Simulation summary

With r²SCAN+D3(BJ)-ATM+SOC, we obtain for HfNbTi3C5(1 1 0) [I4mm] (film thickness 4.4 Å) (remark: doubtful: it includes the strain energy of another functional's geometry) a specific surface energy of 2.09 J/m^2.
With rMS-RPBEl, we obtain for neutral interstitial H (H_i) in RaSr2F6 [I4/mmm] (36-atom supercell) a net spin magnetic moment per cell of 1 μ_B.
With SevenNet-0 (machine-learned potential), we obtain for SnSi7C8 [R3m] an elastic modulus C44 of 95.97 GPa, a Poisson's ratio from the Hill-averaged bulk and shear moduli of 0.264 and a hardness (Vickers, empirical estimate) of 16.07 GPa.
Calculations on BeHg2Te3 [Cmc21] with HISS yield an electron effective mass m* of 0.10 m_e.
With r²SCAN+D3(BJ), we obtain for a neutral vacancy on the Se sublattice (V_Se) (site 2 of 4) in TaNb2WSe8 [Imm2] (24-atom supercell) (remark: doubtful: the cell's symmetry or starting geometry may have kept it from a lower structure) a mean density of states in a window of roughly ±0.4 eV centred on E_F of 0.400 states/eV per atom.
Calculations on Pd substituting for Pt (site 1 of 3) in Ba2Pt4Ga3Sb [C222] (1 in 12) with HSE06 yield a substitution energy E_sub of 0.06 eV.
Calculations on Sn5As4P(1 1 0) [I4/mmm] (film thickness 11.3 Å) with PBEsol yield a mean density of states in a window of roughly ±0.2 eV centred on E_F of 0.389 states/eV per atom.
With HSEsol, we obtain for Ta4Ru3Al(1 1 0) [P4/mmm] (film thickness 10.6 Å) a WF of 4.62 eV.